Simulation summary

According to r2SCAN+rVV10, the (11-20) surface of CoCu2Al3 (space group P3m1) (5.4 Å film) has a net moment of 0.24 μB per atom. At the HSE06 hybrid DFT level, Au substituting for Co ($\mathrm{Au_{Co}}$) in intermetallic Nb$_{3}$Mo$_{3}$CoAl (space group R3, No. 146) (1 out of 4) (remark: doubtful: it includes the strain energy of another functional's geometry) shows a substitution energy of -0.08 eV. At the MACE-MPA-0 (machine-learned potential) level, the chromium tungsten boride Cr$_{3}$W$_{3}$B$_{8}$ (space group P$\bar{1}$, No. 2) shows a transverse speed of sound in a polycrystal of 4.112 km/s and an elastic Debye temperature of 654.9 K. According to r2SCAN meta-GGA, Ga substituting for Zn ($\mathrm{Ga_{Zn}}$) in intermetallic CaRhZn (space group C2/m, No. 12) (1 out of 12) has a substitution energy of -0.58 eV.